At the CCSD(T)//PBE0-D3(BJ) level, the gas-phase reaction BiEt3 + H2O → BiEt2(OH) + C2H6 (remark: not checked against measurements) shows a reaction enthalpy at 298 K of -29.8 kJ/mol.

At the optB88-vdW//PBE0-D3(BJ) level, the gas-phase reaction CuO → Cu + O (remark: not checked against measurements) shows a reaction enthalpy at 298 K of 330.2 kJ/mol.

At the ωB97M-V//PBE0-D3(BJ) level, the gas-phase reaction Zr(OMe)4 + H2O → Zr(OH)(OMe)3 + MeOH (remark: not checked against measurements) shows a reaction enthalpy at 298 K of 8.0 kJ/mol, a Gibbs energy of reaction at 298 K and 1 bar of -5 kJ/mol, a Gibbs energy of reaction at 500 K and 1 bar of -15 kJ/mol and a Gibbs energy of reaction at 700 K and 1 bar of -25 kJ/mol.

At the PW6B95-D3(BJ)//ωB97X-D3(BJ) level, the ligand redistribution MoO2Cl2(g) + Zn(C2H5)2(g) → MoO2(C2H5)Cl(g) + Zn(C2H5)Cl(g) (remark: not checked against measurements) shows a reaction enthalpy at 298 K of -54.5 kJ/mol.

At the rev-vdW-DF2//PBE0-D3(BJ) level, the gas-phase reaction SiBrI3 → SiBrI2 + I shows a reaction enthalpy at 298 K of 255.1 kJ/mol.

At the PBE0-D3(BJ)//ωB97X-D3(BJ) level, the reaction of SiH2I2 with N2H4 to form SiHI2NHNH2 and H2 in the gas phase shows a reaction enthalpy at 298 K of -57.0 kJ/mol.

According to ωB97M-V//PBE0-D3(BJ), the gas-phase reaction Al(N(CH3)2)Cl2 → Al(CH3NCH2)Cl2 + H (remark: not checked against measurements) has a reaction enthalpy at 298 K of 383.5 kJ/mol.

At the ωB97M(2)//PBE0-D3(BJ) level, the gas-phase reaction TiCp(OMe)3 + HF → TiF(OMe)3 + CpH (remark: not checked against measurements) shows a reaction enthalpy at 298 K of -38.1 kJ/mol.

At the r2SCAN-D4//PBE0-D3(BJ) level, the gas-phase reaction GaMe2(NEtMe) → GaHMe2 + MeN=CHMe (remark: not checked against measurements) shows a reaction enthalpy at 298 K of 124.1 kJ/mol.

According to PBE0-D3(BJ), the gas-phase reaction WI6 + NH3 → WI5(NH2) + HI (remark: not checked against measurements) has a reaction enthalpy at 298 K of 10.2 kJ/mol and a reaction entropy at 298 K and 1 bar of 26 J/(mol K).

At the PBE0-D3(BJ) level, the gas-phase reaction GeH4 + HF → GeH3F + H2 shows a reaction enthalpy at 298 K of -30.4 kJ/mol and a reaction entropy at 298 K and 1 bar of -8 J/(mol K).

At the CCSD(T)//ωB97X-D3(BJ) level, the gas-phase oxidative addition Rh(C2H4)Cp + SiH4 → RhH(C2H4)(SiH3)Cp (remark: the same calculation in ωB97M-V missed its lab check on transition metals' reaction enthalpies) shows a reaction enthalpy at 298 K of -173.6 kJ/mol.